## silicon (001) (clean, 2x1 reconstruction), band of the antisymmetric Si-H stretch of SiH2 bonded to two Si (one mode per cell) at the reacting site after the step SiH2(g) → SiH2* (at the two atoms of one dimer (bare Si and bare Si)), simulation cell of 2.4 nm²
DFT-PBEsol results
remark: the product may have lower forms
harmonic vibrational wavenumber ν̃: 2151 cm-1